## Cu (space group Fm-3m), uniaxial strain ⊥ (111), zero transverse strain
PBEsol results
remark: past the first instability in r2SCAN
true tensile stress (at 15% tensile strain): 23.8 GPa

## GaAs (space group F-43m), ordered alloy with Bi on 1 of 8 As sites, neutral Ga8As7Bi cell of symmetry F-43m, in tension along [111], other stresses relaxed
r²SCAN results
true tensile stress (at 1% tensile strain): 1.27 GPa
true tensile stress (at 2.5% tensile strain): 3.06 GPa
true tensile stress (at 5% tensile strain): 5.83 GPa
true tensile stress (at 7.5% tensile strain): 8.21 GPa
true tensile stress (at 10% tensile strain): 10.0 GPa
true tensile stress (at 12.5% tensile strain): 11.2 GPa

## TiN (space group Fm-3m), ordered alloy with Mo on 1 of 8 Ti sites, neutral Ti7MoN8 cell of symmetry Fm-3m, in tension along [100], other stresses relaxed
RPBE results
true tensile stress (at 15% tensile strain): 28.0 GPa
true tensile stress (at 17.5% tensile strain): 27.0 GPa

## Ge (space group Fd-3m), ordered alloy with In on 1 of 16 Ge sites, neutral Ge15In cell of symmetry F-43m, in tension along [111], other stresses relaxed
RPBE results
true tensile stress (at 1% tensile strain): 0.85 GPa
true tensile stress (at 2.5% tensile strain): 2.16 GPa
true tensile stress (at 5% tensile strain): 4.18 GPa
true tensile stress (at 7.5% tensile strain): 6.02 GPa
true tensile stress (at 10% tensile strain): 7.50 GPa
true tensile stress (at 12.5% tensile strain): 8.72 GPa

## PtAl2 (space group Fm-3m), CaF2-type, under uniaxial tensile stress along [210]
RPBE results
true tensile stress (at 1% tensile strain): 1.00 GPa
true tensile stress (at 2.5% tensile strain): 2.46 GPa
true tensile stress (at 5% tensile strain): 4.97 GPa
true tensile stress (at 7.5% tensile strain): 7.29 GPa

## NiSi (space group Pnma), MnP-type structure, axes b < a < c, in uniaxial strain normal to (001), lateral lattice held
RPBE results
remark: not well converged with the k-mesh, so an early peak may not be real
true tensile stress (at 1.2% tensile strain): 2.56 GPa
true tensile stress (at 3% tensile strain): 6.12 GPa
true tensile stress (at 6% tensile strain): 11.0 GPa
true tensile stress (at 9% tensile strain): 14.8 GPa

## WS2 (space group P63/mmc), 2H polytype, in tension along [10-10], other stresses relaxed
r²SCAN+rVV10 results
true tensile stress (at 15% tensile strain): 23.7 GPa
true tensile stress (at 17.5% tensile strain): 25.7 GPa
true tensile stress (at 20% tensile strain): 27.3 GPa
true tensile stress (at 22.5% tensile strain): 28.4 GPa
true tensile stress (at 25% tensile strain): 29.0 GPa
true tensile stress (at 27.5% tensile strain): 29.0 GPa

## Pt2Si (space group I4/mmm), under [001] uniaxial tensile stress
PBEsol results
true tensile stress (at 1% tensile strain): 1.63 GPa
true tensile stress (at 2.5% tensile strain): 4.13 GPa
true tensile stress (at 5% tensile strain): 8.07 GPa
true tensile stress (at 7.5% tensile strain): 11.5 GPa
true tensile stress (at 10% tensile strain): 14.9 GPa
true tensile stress (at 12.5% tensile strain): 18.1 GPa

## CuZn (space group Pm-3m), under [111] uniaxial tensile stress
r²SCAN results
remark: past the first instability in r2SCAN
true tensile stress (at 20% tensile strain): 15.9 GPa

## PdSi (space group Pnma), MnP-type, b < a < c, uniaxial tension along [001], all other stress components relaxed
r²SCAN results
true tensile stress (at 15% tensile strain): 11.7 GPa
true tensile stress (at 17.5% tensile strain): 11.5 GPa
true tensile stress (at 20% tensile strain): 9.72 GPa

## WC (space group P-6m2), WC prototype, [2-1-13] tensile loading, all other stresses zero
r²SCAN results
true tensile stress (at 1% tensile strain): 7.16 GPa
true tensile stress (at 2.5% tensile strain): 17.1 GPa
true tensile stress (at 5% tensile strain): 31.3 GPa
true tensile stress (at 7.5% tensile strain): 42.4 GPa
true tensile stress (at 10% tensile strain): 50.6 GPa
true tensile stress (at 12.5% tensile strain): 56.5 GPa

## CoFe (space group Pm-3m), in tension along [111], other stresses relaxed
r²SCAN results
true tensile stress (at 15% tensile strain): 28.2 GPa
true tensile stress (at 17.5% tensile strain): 29.7 GPa